First-principles data

* Sc2GeO5 (C2/c), neutral vacancy on the oxygen sublattice (V_O) (site 7 of 8), relative to the pure elements, supercell of 48 atoms: optB88-vdW (remark: doubtful: it includes the strain energy of another functional's geometry) formation energy 7.00 eV